Simulation summary

Q: What does r²SCAN give for CaTi2Ir3 (space group P4/mmm, #123)?
A: The mean atomic volume is 16.6 Å³/atom.

Q: What does r²SCAN give for CaMg2S3 (space group P-3m1, #164) (remark: without LO-TO splitting)?
A: The highest optical phonon frequency at Γ is 373 cm^-1.

Task: estimate the r²SCAN result for AcAgOS (space group P4/nmm, #129) (on the lattice of AcAgOSe).
Answer: lowest zone-center optical phonon frequency (negative if imaginary) 19.67 cm^-1

Task: estimate the SCAN+rVV10 result for Re2MoS5Se (space group Cm, #8).
Answer: formation energy from the elements -0.55 eV per atom